Computed values

SnPbSSe in P4/mmm ([110] axis strained uniaxially by +1%) was studied in PBE, where its E(ε) − E(0) equals 0.962 meV per atom and its uniaxial stress (+ tensile, − compressive) equals 1.130 GPa. TiGeSi in Fdd2 (-0.8% equibiaxial strain in (001)) was studied in PET-OMat-S (machine-learned potential), where its E(ε) − E(0) equals 2.159 meV per atom and its average in-plane normal stress (+ tensile, − compressive) equals -2.908 GPa. Within PBEsol, a freestanding sheet of Sn2HfSSe5 (+1.5% in-plane biaxial strain) is found to have an E(ε) − E(0) of 4.208 meV per atom and a mean in-plane 2D stress (positive = tensile) of 1.100 N/m. chalcopyrite CdGeAs2 in I-42d (+1.5% biaxial strain in the (001) plane) was studied in SCAN, where its E(ε) − E(0) equals 1.866 meV per atom and its average in-plane normal stress (+ tensile, − compressive) equals 1.141 GPa. Si6CGe5 in P3m1 (-1.5% biaxial strain in the (0001) plane) was studied in PBEsol (remark: doubtful), where its E(ε) − E(0) equals 5.642 meV per atom. Ga2SbAs in P3m1 (+2% equibiaxial strain in (0001)) was studied in PBE, where its E(ε) − E(0) equals 7.185 meV per atom and its average in-plane normal stress (+ tensile, − compressive) equals 2.170 GPa. Within LDA, AlInS3 in P63/mmc ([11-20] axis strained uniaxially by -0.5%) is found to have an E(ε) − E(0) of 0.103 meV per atom and a uniaxial stress (+ tensile, − compressive) of -0.332 GPa. Ga2In2Sb3P in R3m (uniaxially strained by +4.5% along [11-20], zero transverse strain) was studied in LDA (remark: doubtful: it includes the strain energy of another functional's geometry), where its E(ε) − E(0) equals 37.30 meV per atom. Within PBEsol, SnSiC2 in P63mc (-2.4% biaxial strain in the (0001) plane, other dimensions held) is found to have an E(ε) − E(0) of 21.48 meV per atom and an average in-plane normal stress (+ tensile, − compressive) of -11.50 GPa. PbSn3Se2Te2 in I4/mmm ((001) biaxial strain, ε∥ = +3%, ε⊥ = 0) was studied in PBE+SOC, where its E(ε) − E(0) equals 18.89 meV per atom and its average in-plane normal stress (+ tensile, − compressive) equals 3.000 GPa. Sn2Te3S in Cm (+3% equibiaxial strain in (010)) was studied in rev-vdW-DF2 (remark: doubtful), where its E(ε) − E(0) equals 6.300 meV per atom. Within PET-OMAD-S (machine-learned potential), CdCa3O4 in Cmmm ([100] axis strained uniaxially by -1.5%) is found to have an E(ε) − E(0) of 1.530 meV per atom and a uniaxial stress (+ tensile, − compressive) of -2.490 GPa. Within r2SCAN, SnPbSTe in Pmm2 (+3% equibiaxial strain in (001)) is found to have an E(ε) − E(0) of 13.24 meV per atom and an average in-plane normal stress (+ tensile, − compressive) of 2.180 GPa. monoclinic BaBiO3 in C2/m (+2% biaxial strain in the (100) plane) was studied in r2SCAN+D4, where its E(ε) − E(0) equals 9.833 meV per atom and its average in-plane normal stress (+ tensile, − compressive) equals 4.877 GPa. InScY6N8 in R-3m (-3% equibiaxial strain in (10-10)) was studied in PBEsol, where its E(ε) − E(0) equals 31.47 meV per atom and its average in-plane normal stress (+ tensile, − compressive) equals -12.71 GPa. GeSi7 in Amm2 ([001] axis strained uniaxially by +0.5%) was studied in Tersoff (force field), where its E(ε) − E(0) equals 0.143 meV per atom and its uniaxial stress (+ tensile, − compressive) equals 0.470 GPa. AlGaAsSb in P3m1 (+2% equibiaxial strain in (0001)) was studied in LDA, where its E(ε) − E(0) equals 8.864 meV per atom and its average in-plane normal stress (+ tensile, − compressive) equals 2.772 GPa. A freestanding sheet of SnS (uniaxially strained by +3.2% along a shortest lattice vector, transverse dimensions unchanged) was studied in PET-OMat-S (machine-learned potential), where its E(ε) − E(0) equals 5.055 meV per atom and its uniaxial stress (tension positive) equals 1.130 N/m. CoWHf in Fmmm (+1.5% equibiaxial strain in (100)) was studied in CHGNet 0.3.0 (machine-learned potential), where its E(ε) − E(0) equals 4.478 meV per atom and its average in-plane normal stress (+ tensile, − compressive) equals 3.109 GPa. Ge3Si5 in P3m1 (-1.5% biaxial strain in the (0001) plane, other dimensions held) was studied in PET-MAD-S 1.6 (machine-learned potential), where its E(ε) − E(0) equals 6.476 meV per atom and its average in-plane normal stress (+ tensile, − compressive) equals -3.385 GPa. Ga3In2N5 in R3m (shear strain of +4.5% between the [1-100] and [11-20] directions) was studied in PET-MAD-S 1.6 (machine-learned potential), where its E(ε) − E(0) equals 7.465 meV per atom and its τ_shear equals 4.081 GPa. Within PBE+D3(BJ), BiSbTe3 in R3m (shear strain of +1.5% between the [11-20] and [1-100] directions) is found to have an E(ε) − E(0) of 0.679 meV per atom and a τ_shear of 0.445 GPa. Within LDA, W3Ge2Si4 in Cm (+2.25% biaxial strain in the (100) plane) is found to have an E(ε) − E(0) of 21.41 meV per atom and an average in-plane normal stress (+ tensile, − compressive) of 11.19 GPa. ZnMgSiO4 in I212121 ([010] axis strained uniaxially by +1%) was studied in rigid-ion Morse (force field), where its E(ε) − E(0) equals 0.185 meV per atom and its uniaxial stress (+ tensile, − compressive) equals 0.513 GPa.